Calculated properties

RuV5 (space group Cmmm); PET-OMAD-S (machine-learned potential); ΔEf -0.2 eV atom⁻¹
CuFeN (space group P4/nmm); LDA; magnetic moment per atom 0.8 μB/atom